Calculated properties

At the optB88-vdW level, Li5AgO2S [P4/mmm] (-0.75% uniaxial strain along [100]) (remark: doubtful) shows a hole effective mass (harmonic mean over directions) of 1.213 m_0.
At the DFT-PBEsol level, Ga$_{2}$BAl$_{3}$N$_{6}$ [P31m] ((0001)-plane biaxial strain: +2%, cell clamped out of plane) shows a hole effective mass (harmonic mean over directions) of 0.630 m_0, an elastic strain energy of 12.67 meV per atom and an avg. in-plane stress (+ = tension) of 10.10 GPa.